DFT results

[one-shot HSE06 on r2SCAN+rVV10 orbitals and geometries] isolated slab with 8 metal-atom layers built from bulk P42/nmc HfO2 in the (100) orientation, Miller indices referred to a 3.6 × 3.6 × 5.2 Å cell, 4 H2O adsorbed per 37 Å² surface cell on each side (remark: this method missed its lab check; it may have no barrier to the lower form; some molecules are loosely bound and turn easily; sensitive to the arrangement of H; only metastable; the k-mesh can miss a band edge): ionisation energy I from bulk Ev at the face with higher E_vac = 8.06 eV, bulk-based ionization potential (IP) of the surface with lower E_vac = 7.48 eV
[one-shot HSE06 on r2SCAN+rVV10 orbitals and geometries] a free-standing (10-10) film of 6 cation layers cut from wurtzite (P63mc) GaN, 2×1 cell, with 2 HF taken up on each face per 33 Å² cell (remark: not checked against measurements; sensitive to the arrangement of H; the k-mesh can miss a band edge): energy from the valence band maximum to the vacuum level (average of both surfaces) = 8.59 eV, depth of the conduction band minimum below the vacuum level, averaged over both faces = 5.08 eV, calculated band gap (counting any surface states) = 3.50 eV
[r2SCAN+rVV10] a free-standing (010) film of 6 cation layers cut from monoclinic (P21/c) ZrO2, 1×2 cell, bare (remark: not checked against measurements; the k-mesh can miss a band edge): energy from the valence band maximum to the vacuum level (average of both surfaces) = 8.17 eV, depth of the conduction band minimum below the vacuum level, averaged over both faces = 4.16 eV, calculated band gap (counting any surface states) = 4.01 eV
[r2SCAN+rVV10] a free-standing (110) film of 5 cation layers cut from α-PbO2-type (Pbcn) GeO2, indexed on a 4.3 × 5.3 × 4.8 Å cell, bare (remark: not checked against measurements; the k-mesh can miss a band edge): energy from the valence band maximum to the vacuum level (average of both surfaces) = 7.96 eV, depth of the conduction band minimum below the vacuum level, averaged over both faces = 5.55 eV, calculated band gap (counting any surface states) = 2.41 eV
[r2SCAN+rVV10] a free-standing (110) film of 8 cation layers cut from monoclinic (P21/c) Hf0.5Zr0.5O2, Hf and Zr in alternate planes, with 1 H2O taken up on each face per 38 Å² cell (remark: not checked against measurements; sensitive to the arrangement of H; the k-mesh can miss a band edge): surface ionization potential on the side where the vacuum level lies higher = 6.80 eV, ionization energy of the surface with the lower vacuum level = 6.71 eV, electron affinity (EA) at the higher-vacuum-level face = 2.51 eV, electron affinity (EA) on the lower-vacuum-level side = 2.41 eV, calculated band gap (counting any surface states) = 4.30 eV
[one-shot HSE06 on r2SCAN+rVV10 orbitals and geometries] a free-standing (101) film of 6 cation layers cut from tetragonal (P42/nmc) HfO2, indexed on a 3.6 × 3.6 × 5.2 Å cell, bare, doped with 1 Mg for Hf and 1 O vacancy per 45 Å² cell, dopants in the second cation layer (remark: not checked against measurements; the doped film is only metastable; the k-mesh can miss a band edge): IE (dopant-side face) = 7.22 eV, ionization potential on the side away from the dopants = 7.91 eV, dopant-side electron affinity = 1.97 eV, electron affinity χ on the far side of the film = 2.65 eV, calculated band gap (counting any surface states) = 5.26 eV
[r2SCAN+rVV10] 6-cation-layer free-standing (10-10) slab of hexagonal wurtzite AlN (P63mc), 2×1 supercell, 3 HF adsorbed on each surface per 31 Å² cell (remark: the same calculation in HSE06 missed its lab check; some molecules are loosely bound and turn easily; sensitive to the arrangement of H; the k-mesh can miss a band edge): ionisation energy I from bulk Ev (mean of top and bottom faces) = 8.50 eV
[r2SCAN+rVV10] free-standing rs-MgO(110) (bulk space group Fm-3m, thickness of 9 cation layers), bare surfaces (remark: not checked against measurements; the k-mesh can miss a band edge): energy from the valence band maximum to the vacuum level (average of both surfaces) = 4.86 eV, depth of the conduction band minimum below the vacuum level, averaged over both faces = 2.21 eV, calculated band gap (counting any surface states) = 2.65 eV
[r2SCAN+rVV10] a free-standing (110) film of 4 cation layers cut from rutile (P42/mnm) TiO2, 2×1 cell, with 2 × (O added as a peroxide) on each face per 38 Å² cell (remark: not checked against measurements; the k-mesh can miss a band edge): energy from the valence band maximum to the vacuum level (average of both surfaces) = 7.98 eV, depth of the conduction band minimum below the vacuum level, averaged over both faces = 5.48 eV, calculated band gap (counting any surface states) = 2.51 eV
[one-shot HSE06 on r2SCAN+rVV10 orbitals and geometries] a free-standing (100) film of 6 cation layers cut from θ (C2/m) Al2O3, indexed on a 11.8 × 2.9 × 5.6 Å cell, 2×1 cell, with 1 H2O taken up on each face per 33 Å² cell (remark: not checked against measurements; sensitive to the arrangement of H; the k-mesh can miss a band edge): energy from the valence band maximum to the vacuum level (average of both surfaces) = 6.69 eV, depth of the conduction band minimum below the vacuum level, averaged over both faces = 1.10 eV, calculated band gap (counting any surface states) = 5.58 eV
[one-shot HSE06 on r2SCAN+rVV10 orbitals and geometries] free-standing (001) slab of polar orthorhombic (Pca21) HfO2 with 6 cation layers, polar axis c, 1×2 cell, with 2 × (OH⁻ added on the positive face and H⁺ added on the negative face), doped with 1 Ta for Hf and 1 N for O per 52 Å² cell, dopants in the outermost cation layer at the polarization's positive face (remark: not checked against measurements; includes a lasting rearrangement of the host; sensitive to the arrangement of H; the k-mesh can miss a band edge): ionization energy I at the face with positive polarization charge = 7.16 eV, ionisation energy at the polarisation's negative face = 6.64 eV, electron affinity (positive polarization face) = 1.80 eV, electron affinity of the negative polar surface = 1.29 eV, calculated band gap (counting any surface states) = 5.35 eV